DFT results

formula & space group & case & theory & strain energy [meV per atom] & uniaxial stress (tension positive) [GPa] \\
\hline
monoclinic MgBeCd$_4$Se$_2$Te$_4$ & C2 & +2% uniaxial strain along [010] & PET-MAD-S 1.6 (machine-learned potential) & 1.129 & 0.612 \\